crystal	system	theory	remark	result
In-Ga-O in the amorphous phase (In:Ga at. ratio 2:1)	O atom (bonded to 3 In and 1 Ga at 1.89 to 2.49 Å), melt-quench model no. 7, without defects	HSE06 on r²SCAN geometries	such values missed their lab check; a learned potential made the glass	quadrupole coupling C_Q of ¹⁷O -4.27 MHz
In-Zn-O in the amorphous phase (In:Zn at. ratio 2:1)	O atom (bonded to 2 In and 2 Zn; 2.87 Å from the defect) at an O vacancy with one H 2.7 Å away (charge -1; as H on metal; the missing O was bonded to 3 In and 1 Zn; the metals nearest to the vacant site are In at 1.5 Å, In at 2.1 Å, Zn at 2.2 Å, In at 2.4 Å and In at 3.7 Å)	HSE06 on r²SCAN geometries	such values missed their lab check; a learned potential made the glass; it may ionize in a larger cell; metals trap two of the electrons, and in HSE06 such forms are almost never as stable as charge +1; the sign means little, as η is near 1	quadrupole coupling C_Q of ¹⁷O 2.52 MHz
amorphous In-Zn oxide (In:Zn = 5:1)	O atom (bonded to 3 In; 3.53 Å from the defect) at interstitial H (charge +1; as a hydroxyl; nearest metals Zn at 2.5 Å, In at 2.6 Å, In at 2.7 Å, In at 2.9 Å and In at 3.1 Å)	r²SCAN	such values missed their lab check; a learned potential made the glass	quadrupole coupling C_Q of ¹⁷O 3.17 MHz; field-gradient asymmetry η 0.72
amorphous indium gallium zinc oxide with an atomic ratio of In:Ga:Zn = 1:3:6	O atom (bonded to 1 In and 2 Ga; 2.80 Å from the defect) at interstitial H (charge -1; as a hydroxyl; nearest metals Zn at 2.4 Å, Zn at 2.4 Å, Ga at 2.6 Å, In at 2.7 Å and Ga at 3.0 Å)	r²SCAN	such values missed their lab check; a learned potential made the glass; metals trap two of the electrons, and in HSE06 such forms are almost never as stable as charge +1; includes a lasting rearrangement of the glass	quadrupole coupling C_Q of ¹⁷O 5.14 MHz; field-gradient asymmetry η 0.23
amorphous indium gallium zinc oxide with an atomic ratio of In:Ga:Zn = 1:4:1	O atom (bonded to 2 Ga and 1 Zn at 1.82 to 2.06 Å), melt-quench model no. 5, without defects	HSE06 on r²SCAN geometries	such values missed their lab check; a learned potential made the glass	quadrupole coupling C_Q of ¹⁷O 4.95 MHz
amorphous Ga$_{2}$O$_{3}$ (a-Ga$_{2}$O$_{3}$)	O atom (bonded to 3 Ga; 2.72 Å from the defect) at an O vacancy (charge +2; the missing O was bonded to 2 Ga; nearest metals Ga at 2.5 Å, Ga at 2.9 Å, Ga at 3.2 Å, Ga at 3.4 Å and Ga at 3.6 Å)	LAK on r²SCAN geometries	such values missed their lab check; a learned potential made the glass; includes a lasting rearrangement of the glass	quadrupole coupling C_Q of ¹⁷O 6.56 MHz
In-Ga-O in the amorphous phase (In:Ga at. ratio 1:1)	O atom (bonded to 1 In and 2 Ga; 2.85 Å from the defect) at an O vacancy (charge 0; the missing O was bonded to 3 In and 1 Ga; nearest metals Ga at 1.6 Å, In at 2.1 Å, In at 2.6 Å, In at 2.6 Å and Ga at 3.6 Å)	r²SCAN	such values missed their lab check; a learned potential made the glass	quadrupole coupling C_Q of ¹⁷O 6.14 MHz; field-gradient asymmetry η 0.32
amorphous indium gallium zinc oxide with an atomic ratio of In:Ga:Zn = 2:3:1	O atom (bonded to 2 In and 1 Zn; to 2 In, 1 Ga and 1 Zn without the defect; 2.78 Å from the defect) at interstitial H (charge -1; as a hydroxyl; nearest metals In at 2.6 Å, Ga at 2.6 Å, In at 2.7 Å, Ga at 2.8 Å and In at 2.8 Å)	LAK on r²SCAN geometries	such values missed their lab check; a learned potential made the glass; metals trap two of the electrons, and in HSE06 such forms are almost never as stable as charge +1; includes a lasting rearrangement of the glass	quadrupole coupling C_Q of ¹⁷O 4.01 MHz
Ga-Zn-O in the amorphous phase (Ga:Zn at. ratio 1:5)	O atom (bonded to 4 Zn at 1.96 to 2.13 Å), melt-quench model no. 4, without defects	r²SCAN	such values missed their lab check; a learned potential made the glass	quadrupole coupling C_Q of ¹⁷O 2.20 MHz; field-gradient asymmetry η 0.83
amorphous In-Ga-Zn oxide (In:Ga:Zn = 4:1:1)	O atom (bonded to 1 In, 1 Ga and 2 Zn; 3.35 Å from the defect) at interstitial H (charge -1; as H on metal; nearest metals Zn at 1.8 Å, In at 1.8 Å, Zn at 3.2 Å, Ga at 3.4 Å and Ga at 3.7 Å)	r²SCAN	such values missed their lab check; a learned potential made the glass; usually not the lowest form at this charge; includes a lasting rearrangement of the glass	quadrupole coupling C_Q of ¹⁷O -3.68 MHz; field-gradient asymmetry η 0.81
In-Ga-O in the amorphous phase (In:Ga at. ratio 1:5)	O atom (bonded to 1 In and 2 Ga; 2.77 Å from the defect) at an O vacancy holding one H (charge -1; as H on metal; the missing O was bonded to 3 Ga; nearest metals Ga at 1.8 Å, Ga at 1.8 Å, Ga at 2.0 Å, Ga at 3.3 Å and Ga at 3.6 Å)	LAK on r²SCAN geometries	such values missed their lab check; a learned potential made the glass; metals trap two of the electrons, and in HSE06 such forms are almost never as stable as charge +1	quadrupole coupling C_Q of ¹⁷O 5.94 MHz
amorphous indium gallium zinc oxide with an atomic ratio of In:Ga:Zn = 1:2:1	O atom (bonded to 3 Ga; 3.35 Å from the defect) at interstitial H (charge -1; as H on metal; nearest metals Zn at 1.6 Å, Ga at 1.8 Å, Ga at 2.6 Å, Ga at 3.2 Å and In at 3.2 Å)	LAK on r²SCAN geometries	such values missed their lab check; a learned potential made the glass; usually not the lowest form at this charge; includes a lasting rearrangement of the glass	quadrupole coupling C_Q of ¹⁷O 4.27 MHz
Ga-Zn-O in the amorphous phase (Ga:Zn at. ratio 1:1)	O atom (bonded to 1 Ga and 3 Zn; 3.42 Å from the defect) at an O vacancy (charge +2; the missing O was bonded to 2 Ga and 1 Zn; nearest metals Ga at 1.7 Å, Ga at 2.0 Å, Zn at 2.3 Å, Ga at 2.6 Å and Ga at 2.7 Å)	LAK on r²SCAN geometries	such values missed their lab check; a learned potential made the glass	quadrupole coupling C_Q of ¹⁷O -3.18 MHz
amorphous In-Zn oxide (In:Zn = 1:3)	O atom (bonded to 4 Zn; 3.71 Å from the defect) at interstitial H (charge -1; as H on metal; nearest metals Zn at 1.6 Å, Zn at 2.4 Å, Zn at 2.4 Å, Zn at 2.7 Å and Zn at 3.2 Å)	r²SCAN	such values missed their lab check; a learned potential made the glass; usually not the lowest form at this charge; includes a lasting rearrangement of the glass	quadrupole coupling C_Q of ¹⁷O -2.20 MHz; field-gradient asymmetry η 0.79
amorphous indium gallium zinc oxide with an atomic ratio of In:Ga:Zn = 1:3:2	O atom (bonded to 2 Ga and 2 Zn; to 1 Ga and 3 Zn without the defect; 1.65 Å from the defect) at an O vacancy with one H 3.9 Å away (charge -1; as H on metal; the missing O was bonded to 1 Ga and 3 Zn; the metals nearest to the vacant site are Ga at 1.6 Å, Zn at 1.6 Å, Ga at 2.0 Å, Ga at 3.2 Å and Ga at 3.3 Å)	r²SCAN	such values missed their lab check; a learned potential made the glass; it may ionize in a larger cell; metals trap two of the electrons, and in HSE06 such forms are almost never as stable as charge +1; the sign means little, as η is near 1	quadrupole coupling C_Q of ¹⁷O 2.73 MHz; field-gradient asymmetry η 0.92
amorphous indium gallium zinc oxide with an atomic ratio of In:Ga:Zn = 2:1:3	O atom (neighbours Ga at 1.87 Å (which has 4 O), Ga at 1.92 Å (4 O), Zn at 2.00 Å (4 O); 1.8 Å from the defect) at an O vacancy (charge +2; the missing O was bonded to 1 In, 1 Ga and 2 Zn; nearest metals Zn at 2.2 Å, Ga at 2.3 Å, Zn at 2.4 Å, In at 2.6 Å and Zn at 3.4 Å)	HSE06 on r²SCAN geometries	such values missed their lab check; a learned potential made the glass; the sign means little, as η is near 1	quadrupole coupling C_Q of ¹⁷O 3.07 MHz; field-gradient asymmetry η 0.85
In-Ga-O in the amorphous phase (In:Ga at. ratio 1:2)	O atom (bonded to 2 Ga; 3.37 Å from the defect) at an O vacancy (charge 0; the missing O was bonded to 3 Ga; nearest metals Ga at 1.5 Å, Ga at 1.5 Å, Ga at 2.4 Å, Ga at 3.0 Å and Ga at 3.0 Å)	LAK on r²SCAN geometries	such values missed their lab check; a learned potential made the glass	quadrupole coupling C_Q of ¹⁷O -6.22 MHz
In-Ga-O in the amorphous phase (In:Ga at. ratio 3:1)	O atom (bonded to 2 In and 2 Ga at 1.97 to 2.33 Å), melt-quench model no. 6, without defects	HSE06 on r²SCAN geometries	such values missed their lab check; a learned potential made the glass	quadrupole coupling C_Q of ¹⁷O 1.12 MHz
amorphous Ga-Zn oxide (Ga:Zn = 5:1)	O atom (bonded to 3 Ga; 3.99 Å from the defect) at an O vacancy (charge 0; the missing O was bonded to 3 Ga and 1 Zn; nearest metals Ga at 1.6 Å, Ga at 1.8 Å, Ga at 2.1 Å, Zn at 2.7 Å and Ga at 3.5 Å)	r²SCAN	such values missed their lab check; a learned potential made the glass	quadrupole coupling C_Q of ¹⁷O 4.51 MHz; field-gradient asymmetry η 0.64
amorphous In-Ga-Zn oxide (In:Ga:Zn = 10:1:1)	O atom (bonded to 5 In at 2.17 to 2.56 Å), defect-free, quenched sample 5	HSE06 on r²SCAN geometries	such values missed their lab check; a learned potential made the glass	quadrupole coupling C_Q of ¹⁷O 2.92 MHz
Ga-Zn-O in the amorphous phase (Ga:Zn at. ratio 2:1)	O atom (bonded to 2 Ga and 1 Zn; 3.19 Å from the defect) at interstitial H (charge -1; as H on metal; nearest metals Zn at 1.7 Å, Ga at 1.7 Å, Ga at 3.2 Å, Ga at 3.3 Å and Ga at 3.4 Å)	r²SCAN	such values missed their lab check; a learned potential made the glass; usually not the lowest form at this charge; includes a lasting rearrangement of the glass	quadrupole coupling C_Q of ¹⁷O -4.25 MHz; field-gradient asymmetry η 0.85
In-Zn-O in the amorphous phase (In:Zn at. ratio 1:2)	O atom (bonded to 2 In and 2 Zn; 3.65 Å from the defect) at an O vacancy holding one H (charge +1; as H on metal; the missing O was bonded to 4 Zn; nearest metals Zn at 1.9 Å, Zn at 1.9 Å, Zn at 2.4 Å, Zn at 3.1 Å and Zn at 3.2 Å)	r²SCAN	such values missed their lab check; a learned potential made the glass; the sign means little, as η is near 1	quadrupole coupling C_Q of ¹⁷O 2.09 MHz; field-gradient asymmetry η 0.96
amorphous In$_{2}$O$_{3}$ (a-In$_{2}$O$_{3}$)	O atom (bonded to 4 In; 2.80 Å from the defect) at an O vacancy (charge +2; the missing O was bonded to 3 In; nearest metals In at 2.0 Å, In at 2.1 Å, In at 2.2 Å, In at 3.4 Å and In at 3.6 Å)	r²SCAN	such values missed their lab check; a learned potential made the glass	quadrupole coupling C_Q of ¹⁷O 1.03 MHz; field-gradient asymmetry η 0.59
amorphous indium gallium zinc oxide with an atomic ratio of In:Ga:Zn = 3:1:2	O atom (neighbours Zn at 2.03 Å (which has 3 O), In at 2.15 Å (5 O), Zn at 2.16 Å (4 O), In at 2.26 Å (5 O); 2.55 Å from the defect) at an O vacancy holding one H (charge -1; as H on metal; the missing O was bonded to 1 In and 3 Zn; nearest metals Zn at 1.7 Å, Zn at 1.9 Å, In at 2.0 Å, Zn at 2.1 Å and Zn at 3.3 Å)	r²SCAN	such values missed their lab check; a learned potential made the glass; it may ionize in a larger cell; metals trap two of the electrons, and in HSE06 such forms are almost never as stable as charge +1	quadrupole coupling C_Q of ¹⁷O 4.75 MHz; field-gradient asymmetry η 0.26